Computed values

## tetragonal YbRu$_2$Si$_2$ (space group No. 139)
r2SCAN meta-GGA results
E$_{form}$: -0.86 eV/atom

## tetragonal Ta$_4$Mn (space group No. 87)
PET-OMat-S (machine-learned potential) results
E$_{form}$: -0.07 eV/atom